At the HSE06 level, magnesium oxide [F-43m] shows a computed minimum direct band gap of 5.064 eV. In experiments on MgO (rock-salt, Fm-3m), the band gap is 7.8 eV (approximate).
According to PBEsol, Au2AgIn [Pmm2] has a N(E) within ~0.2 eV of EF of 0.263 states/eV per atom and a Fermi velocity averaged over the Fermi surface of 11.53 10⁵ m/s.
At the PBEsol level, Ta3VO10 [Pm] (+3% biaxial strain parallel to (001)) (remark: doubtful) shows an electron band mass of 3.64 mₑ.
At the PBEsol level, TaNbSb2O10 [Pm] (-1.5% biaxial strain parallel to (100)) shows a length of lattice vector a of 3.901 Å, a unit cell dimension b of 3.770 Å, a c-axis length of 12.84 Å, a mass density of 5.969 g cm⁻³, an avg. NN distance rNN of 1.905 Å and a minimum first-shell coordination distance d_min of O of 1.843 Å.
At the PBEsol level, Ti2AuCuSi4 [P-4m2] (at 15 GPa) shows a N(E) within ~0.2 eV of EF of 0.432 states/eV per atom.
According to PBE, Cs2MoCdF6 [Fm-3m] has a ΔHf of -2.32 eV/atom.
At the PBEsol level, ordered W0.5Mo0.5O3 [Pmm2] (-3% biaxial strain parallel to (001)) (remark: doubtful) shows a strain energy of 34.51 meV per atom.
According to PET-MAD-S 1.6 (machine-learned potential), InCu3O2 [P2] ([100] axis strained uniaxially by -1.2%) has a volume of 15.2 A^3/atom.
At the PBE level, Pb2SnTiO6 [R3m] (+2% biaxial strain parallel to (0001)) shows a volume of 13.9 A^3/atom.
At the LDA level, PdSn4 [Ccce] shows a computed band-gap energy of 0.00 eV.
At the PBE+D3(BJ) level, MoReS2Te2 [P3m1] (+1.5% biaxial strain in the (0001) plane, other dimensions held) shows an avg. NN distance rNN of 2.538 Å, a minimum first-shell coordination distance d_min of Mo of 2.444 Å and a longest Mo–neighbour distance in the first coordination sphere of 2.697 Å.
According to HSE06@PBE, NaZnHCl2 [Pmmm] (at 20 GPa) has a computed minimum direct band gap of 4.954 eV.
According to PBE+D3(BJ), BiScTa2Se8 [P2] has a ΔHf of -0.80 eV/atom.
According to LDA+U, a sheet of ordered Cd0.5Zn0.5I2 (remark: doubtful) has an electron band mass of 0.38 mₑ.
At the PBE+D3(BJ) level, AlSbTe3 [R3m] shows a mass density of 6.155 g cm⁻³, an avg. NN distance rNN of 2.864 Å, a length of lattice vector a of 4.101 Å, a c-axis length of 29.54 Å and a mean Al-site bond distance (CN = 6) of 2.830 Å.
According to PBEsol, B3 beryllium telluride has a volume of 22.1 A^3/atom.
According to PET-OMat-S (machine-learned potential), LiMnF3 [R-3] (-1% biaxial strain in the (11-20) plane) has a strain energy of 0.622 meV per atom and a ⟨σ∥⟩ (tension positive) of -0.846 GPa.
At the PBEsol level, ordered Ge0.5Si2.5N4 [Pm] (shear strain of +4.5% between the [010] and [001] directions) shows an electron band mass of 0.47 mₑ.
According to PBE, SnAl2HfO6 [P4/mmm] has a bulk elastic modulus of 192 GPa.
According to LDA, Cs2Pb2Cl3Br3 [Cm] (-1.6% biaxial strain parallel to (100)) has an electron band mass of 0.26 mₑ.
According to LDA, Sc3InAlN5 [R3m] has a harmonic mean of the directional hole effective masses of 0.602 mₑ.
At the PBEsol level, cubic Laves phase yttrium dialuminide shows a bulk elastic modulus of 82 GPa. As measured, it has a bulk modulus of 80 GPa.
At the PBE level, CuPt-ordered In0.5Ga0.5Sb ([0001] axis strained uniaxially by +1%) shows a length of lattice vector a of 4.536 Å, a c-axis length of 22.54 Å, a mass density of 5.311 g cm⁻³, an avg. NN distance rNN of 2.749 Å, a minimum first-shell coordination distance d_min of Sb of 2.706 Å and a longest Sb–neighbour distance in the first coordination sphere of 2.883 Å.
At the SevenNet-l3i5 (machine-learned potential) level, TlScSSe [R3m] (remark: without LO-TO splitting) shows a highest-frequency Γ mode without LO–TO splitting of 261 1/cm.
According to PBE0, CrAuO2 [R-3m] (at 10 GPa) has a magnetic moment of 0.75 μB/atom.
According to PBEsol, BaCaTi2O6 [Fm-3m] has a volume of 12.1 A^3/atom.
At the PBEsol level, a sheet of ordered GaTe0.5Se0.5 (remark: without LO-TO splitting) shows a highest-frequency Γ mode without LO–TO splitting of 297 1/cm.
At the LAK level, cadmium metastannate [C2/m] shows a computed band-gap energy of 1.22 eV. Experiment gives CdSnO3 (perovskite) a band gap of 3.0 eV.
At the PBEsol level, B2 ruthenium monosilicide ([110] axis strained uniaxially by -3%) shows a lowest zone-center optical phonon frequency (negative if imaginary) of 190.2 1/cm.
At the r²SCAN level, ordered AlP0.25As0.75 [Pmm2] shows a volume of 22.2 A^3/atom.
According to r²SCAN, D023 hafnium trialuminide (+0.75% biaxial strain parallel to (100)) has a N(E) within ~0.2 eV of EF of 0.271 states/eV per atom, a strain energy of 1.417 meV per atom and a ⟨σ∥⟩ (tension positive) of 1.815 GPa.
At the LDA level, V2S3Te [Imm2] shows a N(E) within ~0.4 eV of EF of 0.759 states/eV per atom and a largest atomic spin magnetic moment of 0.001 μB.